## rhombohedral CsCrSe2(11-20) (R-3m), 3.9 Å film
r2SCAN+rVV10 results
maximum site-projected spin moment: 3.109 μ_B

## Pd2TeSe6 (P-31m), (11-20) surface, 10.1 Å film
PBEsol results
surface formation energy: 0.3 J/m^2

## orthorhombic KPdH (Cmcm)
LDA results
electron effective mass: 0.46 m_0

## KZrF5 (Immm), (100) surface, 10.4 Å film
r2SCAN results
electron affinity χ: 2.0 eV

## orthorhombic Sr3SiO (Pnma), Sn on the Si site (Sn(Si)), 1 in 8
LDA results
remark: doubtful: it includes the strain energy of another functional's geometry
substitution energy E_sub: -0.8 eV

## cubic MnO2 (Fd-3m), neutral O monovacancy (V(O)), 24-atom cell
PBEsol+DMFT results
remark: not the ground state
largest persistent d-electron local moment in the paramagnet: 3.396 μ_B
largest instantaneous d-shell magnetic moment: 3.570 μ_B

## monoclinic Ga3Al4N7 (Cm), Ge on the Ga site (Ge(Ga)) (site 1 of 3), 1 in 6
HSE06 results
substitution energy E_sub: 2.8 eV

## Sc2FeAg (P4/mmm), (110) surface, 4.4 Å film
r2SCAN results
remark: doubtful
surface formation energy: 1.4 J/m^2

## tetragonal Mg2AgGaS4(100) (I-42m), 8.5 Å film
r2SCAN results
surface formation energy: 0.9 J/m^2

## orthorhombic HfV2MoO10 (Pmn21), Sn on the vanadium site (Sn(V)) (site 2 of 2), 1 in 4
r2SCAN0 results
remark: doubtful
calculated widest gap in the density of states around EF: 3.554 eV

## tetragonal Fe4CoNi11 (P4/mmm), Cu on the Fe site (Cu(Fe)) (site 3 of 3), 25% Cu
PBEsol+DMFT results
largest persistent d-electron local moment in the paramagnet: 2.478 μ_B
largest instantaneous d-shell magnetic moment: 2.707 μ_B

## cubic ordered W0.25Mo0.75 (Fm-3m)
optB88-vdW results
optical reflectivity at a wavelength of 589 nm: 58.30 %
index of refraction n for 589 nm light: 4.607
k (589 nm): 3.571
index of refraction n for 193 nm light: 0.785
k (193 nm): 3.000

## hexagonal SrAu4Zn6 (P-6m2), neutral Zn-on-Au antisite (Zn(Au)) (8-fold site), 33-atom cell, from the pure elements
r2SCAN results
formation energy E_f: 0.7 eV

## tetragonal ScNi4As2(001) (P42/mnm), 7.4 Å film
HSE06 results
remark: doubtful: it includes the strain energy of another functional's geometry
surface formation energy: 1.7 J/m^2

## tetragonal Mg2IrSi2 (P4/mbm), neutral Mg monovacancy (V(Mg)), 40-atom cell, from the pure elements
PET-OMAD-S (machine-learned potential) results
formation energy E_f: 1.4 eV

## tetragonal Hf2TiRh3(101) (P4/mmm), 8.8 Å film
r2SCAN results
E_vac − EF: 4.0 eV